Formula, System, Theory, Bond distance between the palladium centre and the ligand's amine N atom [Å], Bond length from Pd to the ligand's alcohol OH [Å], Shortest Pd–O(aqua) bond length [Å], Pd–H2O bond length (max) [Å]
aqueous species Pd(C2H7NO)(H2O)2²⁺, "square planar, singlet, ligand bound by 1 alcohol OH and 1 amine N, protonated at coordinated alcohol O; ligand, in any protonation state: ethanolamine", B3LYP-D4/C-PCM with no outer waters, 2.014, 2.047, 2.057, 2.088